β-Ga2O3 (C2/m), Be on Ga's site next to C on O's site, in its lowest form at each charge by r²SCAN (remark: the pair may not be bound; not checked against measurements) -> lowest eigenvalue of the elastic dipole tensor in charge state -1, with the Fermi level at the VBM (positive for lattice expansion) -13.4 eV, middle of the three eigenvalues of the elastic dipole P, charge state q = -1, Fermi level pinned at the VBM, P > 0 for expansion 2.7 eV, maximum eigenvalue of the elastic dipole tensor Pij for q = -1 and EF = E_VBM (positive = expansive) 4.5 eV
W (Pm-3n), Sn on W's site, the lowest of the inequivalent sites by r²SCAN -> partial charge on tin from Bader analysis -0.29 e, magnetic moment on the Sn atom 0 Bohr magnetons, trace of the relaxation volume tensor 2.7 Å^3, d_min(Sn-W) 2.87 Å